At the rev-vdW-DF2 level, the point defect V(Zr)⁰ (site 3 of 3) in trigonal Zr3S4Te2 [P3m1, trigonal] (supercell of 36 atoms) (remark: doubtful: the cell, or its vacuum, may be too small for this result) shows a DOS within ~0.4 eV of EF of 0.286 states/eV per atom.
According to r2SCAN+D3(BJ), the point defect Ir(V) in α-Zn3V2O8 (1 in every 4 substituted) has an energy of substitution of 8.82 eV.
At the PBEsol level, monoclinic YAgTeSe [P2/m, monoclinic] shows a cell volume per atom of 25.4 Å³ per atom.
According to MACE-MPA-0 (machine-learned potential), LaNiSb [P63/mmc] has a cell volume per atom of 24.0 Å³ per atom.